Calculated properties

Q: What does HSE give for triclinic LuMoO4Cl (P-1, triclinic) (ε_biax = +1% in the (001) plane)?
A: The computed minimum direct band gap is 4.292 eV.

Task: estimate the MS2 result for trigonal InAl2As2Sb (P3m1, trigonal).
Answer: direction-averaged hole mass mh (harmonic mean) 0.190 mₑ

Q: What does SevenNet-0 (machine-learned potential) give for cubic Ta2NbRu (Fm-3m, cubic)?
A: The ΔEf is -0.23 eV per atom.

Task: estimate the optPBE-vdW result for tetragonal NbGeSe (P4/nmm, tetragonal) (remark: doubtful: the cells may differ in a second way, such as a distortion that only some of them made, so their differences needn't come from the stated change).
Answer: mean atomic volume 18.4 Å³/atom

Q: What does r2SCAN+rVV10 give for rhombohedral V2PdN (R3m, rhombohedral)?
A: The mean atomic volume is 11.4 Å³/atom.

Q: What does r²SCAN give for rhombohedral Li2Hg2PSb (R3m, rhombohedral) (-1.5% [1-100] uniaxial strain)?
A: The minimum optical phonon frequency ω_min at the Γ point (imaginary modes negative) is 27.83 cm^-1.

Task: estimate the PET-OMat-S (machine-learned potential) result for VNi (P4/mmm).
Answer: bulk modulus B 193 GPa

Q: What does HSE06+D3(BJ) give for monoclinic InSbS3 (C2/m, monoclinic)?
A: The electron effective mass is 0.42 mₑ.